First-principles data

r2SCAN predicts that the (110) surface of WAs in I41md (5.9 Å film) has an electronic density of states near the Fermi level (within about 0.2 eV) of 0.531 states/eV per atom.
r2SCAN+D3(BJ) predicts that PdAg₃ in P6₃/mmc has an electronic density of states near the Fermi level (within about 0.2 eV) of 0.269 states/eV per atom.
PBEsol gives the (100) surface of SrScPt2Zn in I-4m2 (8.3 Å film) an electronic density of states near the Fermi level (within about 0.2 eV) of 0.448 states/eV per atom.
vdW-DF2 predicts that SrTaIr(100) in P4/nmm (11.3 Å film) has an electronic density of states near the Fermi level (within about 0.2 eV) of 0.964 states/eV per atom.
BEEF-vdW predicts that TiTa₂Se₄(010) in C2/m (8.5 Å film) has an electronic density of states near the Fermi level (within about 0.2 eV) of 0.574 states/eV per atom, a spin polarisation in the vicinity of the Fermi level of 26.56 % and a largest local spin magnetic moment μ_spin of 1.065 μ_B.
HSE12s gives Au₂In(101) in I4/mcm (6.8 Å film) an electronic density of states near the Fermi level (within about 0.2 eV) of 0.262 states/eV per atom.
r2SCAN+rVV10 gives ZrCoGe(010) in Pnma (9.7 Å film) an electronic density of states near the Fermi level (within about 0.2 eV) of 0.791 states/eV per atom.
HSE06 gives the (100) surface of Au2CuSn3 in C2/m (19.5 Å film) an electronic density of states near the Fermi level (within about 0.2 eV) of 0.322 states/eV per atom.